* AgInSn2 [P4/mmm], +2.25% shear strain between [100] and [001]: r²SCAN mean density of states in a window of roughly ±0.2 eV centred on E_F 0.399 states/eV per atom, average band velocity magnitude at E_F 9.689 10⁵ m/s, strain-induced change in total energy 0.149 meV/atom, shearing stress 0.059 GPa